First-principles data

compound	space group	system	functional	remark	equilibrium charge state q at the dislocation core for E_F = E_VBM + E_g/2 [e]	thermodynamically stable defect charge state in bulk, midgap Fermi level [e]	Fermi level above the bulk VBM at which the defect at the core changes between charge states 0 and -1 [eV]	Fermi level above the bulk VBM at which the defect at the core changes between charge states -1 and -2 [eV]	bulk defect level (+1/0) above E_v [eV]	bulk defect level (0/-1) above E_v [eV]
SiC	F-43m	Mg on Si's site at the perfect screw dislocation, Burgers vector 1/2⟨110⟩, line along ⟨110⟩, core structure: glide set, reconstructed with a double period, one defect per 12.3 Å of line	HSE06 on r2SCAN geometries	not checked against measurements	0.00	-1	1.18	1.93	0.48	0.80